Li2MgTiO4 (P4_122, No. 91); DD-r²SCANH; bandgap difference (lowest direct − fundamental, DD-r2SCANH) 0.04 eV
LiPtIn4 (I422, No. 97); DFT (PBE); ΔHf -0.30 eV atom⁻¹
Sr2FeWO6 (P4cc, No. 103); r²SCAN+U; mass density 6.55 g cm⁻³; signed distance to the hull of all other phases (positive above) 65 meV per atom
Sr2ScSbO6 (P21/c); r²SCAN+rVV10; mass density 5.63 g cm⁻³; signed distance to the hull of all other phases (positive above) -101 meV per atom; crystal binding energy relative to isolated atoms 5.84 eV atom⁻¹; vs experiment: Sr2ScSbO6 (tetragonal): density 5.49 g/cm³
CsMg4Bi3 (Cmcm, No. 63); r²SCAN+rVV10; mass density 5.44 g cm⁻³; signed distance to the hull of all other phases (positive above) 21 meV per atom; crystal binding energy relative to isolated atoms 2.43 eV atom⁻¹
B2 NiGa (Pm-3m, No. 221); r2SCAN meta-GGA; shear elastic modulus 50 GPa; modulus of elasticity 138 GPa
V3O2F4 (P4_2/mnm, No. 136); r2SCAN meta-GGA; magnetization M 0.00 μB/atom
WRe (Pm-3m, No. 221); r2SCAN meta-GGA; average volume per atom 15.3 Å^3/atom
NbNiPt (I4mm, No. 107); r2SCAN meta-GGA; average volume per atom 14.7 Å^3/atom
Mn3Si2B3O12 (Ia-3d, No. 230); r²SCAN+U (remark: the magnetic order is undecided); magnetization M 0.70 μB/atom
Pb3IF5 (Cm, No. 8); DFT (PBE); average volume per atom 22.3 Å^3/atom
ErCuSn (F-43m); DFT (PBE); average volume per atom 22.2 Å^3/atom
GeI3Cl (R3m, No. 160); HSE06 hybrid DFT; calculated bandgap energy 2.01 eV
Ca4OCl6 (P6_3mc, No. 186); r²SCAN+rVV10; magnetization M 0.00 μB/atom
PbMg2I6 (P-31m, No. 162); HSE06+D3; ΔHf -1.02 eV atom⁻¹
CaCu2O3 (Cmmm, No. 65); r2SCAN meta-GGA; calculated bandgap energy 1.03 eV